DFT results

## La-substituted wurtzite GaN (33.3% cation-site substitution), (0001)-oriented film at -3% biaxial strain, single Ga32La16N48 special quasirandom structure, monodomain
r2SCAN+rVV10 results
remark: functionals disagree widely
clamped-ion piezoelectric constant e33: -1.06 C m⁻²
internal-strain contribution to the piezoelectric constant e33: 0.55 C m⁻²